formula & symmetry & functional & remark & mixing energy relative to Zn and Mg in the P63/mmc structure [meV atom⁻¹] \\
\hline
ordered Mg0.25Zn0.75 & P63/mmc & PBE & doubtful: it includes the strain energy of another functional's geometry & -37.74 \\